DFT results

compound; symmetry; case; method; remark; specific surface energy [J m⁻²]; experimental value
GdY5; Amm2; (010) face, 3.6 Å thick film; r2SCAN; doubtful: it includes the strain energy of another functional's geometry; 1.06; -
NbPdSi; Pnma; (001) face, 7.5 Å thick film; PBE; -; 2.20; -
anatase HfO2; I41/amd; (001) surface, 7.8 Å film; PBEsol; -; 1.36; -
CdMnS2; Pmn21; (100) surface, 6.1 Å film; PBEsol; doubtful: it includes the strain energy of another functional's geometry; 0.56; -
TiNbO4; Cmmm; (100) face, 6.6 Å thick film; MACE-MPA-0 (machine-learned potential); -; 0.51; -
WGe2; I4/mmm; (001) face, 8.2 Å thick film; PBE; -; 1.41; -
InGaN2; P3m1; (11-20) face, 10.1 Å thick film; LDA; doubtful: it includes the strain energy of another functional's geometry; 1.51; -
Pd; -; (110) face, 4.2 Å thick film; revPBE; doubtful: it includes the strain energy of another functional's geometry; 1.41; Pd (fcc, Fm-3m): mean surface energy 2.1 J/m²
NaNO2; Imm2; (010) face, 10.8 Å thick film; BLYP; doubtful: it includes the strain energy of another functional's geometry; 0.37; -
NiCu; P-6m2; (11-20) face, 6.2 Å thick film; PBEsol; -; 2.32; -
TaWN2; P-6m2; (11-20) face, 4.3 Å thick film; PBEsol; -; 2.83; -
hcp Ir; -; (11-20) face, 6.9 Å thick film; LDA; doubtful: it includes the strain energy of another functional's geometry; 3.61; -
NiAl5; P2/m; (001) face, 6.6 Å thick film; r2SCAN; -; 0.96; -
Co2AgCu2; C2/m; (001) face, 4.3 Å thick film; MACE-MPA-0 (machine-learned potential); -; 2.49; -
hcp Ni; P63/mmc; (0001) face, 4.0 Å thick film; WC; doubtful: it includes the strain energy of another functional's geometry; 2.16; Ni (Fm-3m): mean surface energy 2.28 J/m² (solid-vapor surface)
Cd2PCl; R3m; (11-20) face, 8.6 Å thick film; revPBE+D3; -; 0.35; -